Q: What does r2SCAN give for Mn in place of Cu at a Σ5 symmetric tilt grain boundary in FCC Cu (boundary plane (310), tilt axis [001]) (areal density of 1 Mn per 0.20 nm² of interface, extension normal to the interface at 0 K, in-plane cell vectors frozen, 40-site bicrystal, minimum width 3.6 Å, interfaces 12 Å apart, strain relative to the Mn-free bicrystal length, tensile stress positive)?
A: The normal component of stress at 0% extension is -0.8 GPa, the normal component of stress at 3% extension is 4.4 GPa, the normal component of stress at 6% extension is 8.6 GPa, the normal component of stress at 9% extension is 12.2 GPa, the normal component of stress at 12% extension is 15.4 GPa and the normal component of stress at 15% extension is 17.7 GPa.